DFT results

formula & symmetry & case & method & remark & electron affinity [eV] \\
\hline
K3F2Br (100) & Immm & 8.5 Å thick layer & WC & - & 0.55 \\
NiPdLa2Sb2 (11-20) & P-6m2 & 9.0 Å thick layer & vdW-DF2 & - & 3.87 \\
WTaO4 & - & (100) slab, approximately 8 Å in thickness, {001}-oriented in the parent tetragonal frame, ruthenium in place of the outermost tantalum & r2SCAN & - & 3.64 \\
HfK2H6 (10-10) & P-62m & 10.9 Å thick layer & r2SCAN & - & 0.32 \\
MgBeSe2 & I-42d & (110) surface, 6.0 Å film & LDA & - & 3.69 \\
CoAlCl6 & - & Ge substituting for Co in a sheet, 1 in 4 & HSE06 & doubtful & 6.64 \\
SrB2C2 (100) & P4/mbm & 5.4 Å thick layer & PBEsol & - & 2.93 \\
ordered In0.5Ga0.5S0.5Se0.5 & Cm & free-standing 2D crystal, layer count 2 & r2SCAN+D4 & doubtful & 3.76 \\
Sn3Hf2S9Se & Cm & free-standing 2D crystal, layer count 2 & HSEsol & - & 5.22 \\
Ba5Sb4 (001) & Cmce & 18.0 Å thick layer & HSE06 & - & 1.62 \\
ZnBeTe2 (010) & Pmc21 & 21.4 Å thick layer & r2SCAN+rVV10 & - & 3.18 \\
ordered CdS0.75Te0.25 (010) & Cm & 8.5 Å thick layer & vdW-DF3-opt1 & - & 4.39 \\
sodium chromate (100) & I-42m & 13.8 Å thick layer & HSE06 & - & 3.46 \\
copper germanate & - & free-standing 2D crystal & optPBE-vdW & - & 6.23 \\
Cd2ZnSeTe2 & Cmc21 & (010) surface, 7.6 Å film & HSE06 & - & 3.66 \\
Ca5SrS6 (010) & C2/m & 18.1 Å thick layer & vdW-DF3-opt1 & - & 2.82 \\